Calculated properties

At the r²SCAN level, the neutral point defect Vac_Co (site 1 of 2) in tetragonal RuCo2CuAl4 in P4/mmm (32-atom supercell) shows an average DOS within approximately ±0.4 eV of the Fermi level of 0.299 states/eV per atom.
At the r²SCAN level, tetragonal Hf4ZrRh in P4/mmm shows a volume per atom of 20.6 Å^3/atom.
According to PBE0, Mn substituting for Cr (site 2 of 2) in CaCr2Se4 in P2/m (1 in 8) has a computed width of the largest electronic gap close to EF of 0.663 eV, a total magnetization of the cell of 25 Bohr magnetons and a largest local magnetic moment (spin contribution) of 4.127 Bohr magnetons.
At the WC level, the (010) face of orthorhombic ordered In0.8Al0.2P0.4Sb0.6 in Imm2 (6.6 Å slab) (remark: doubtful: it includes the strain energy of another functional's geometry) shows a surface energy σ of 0.59 J/m².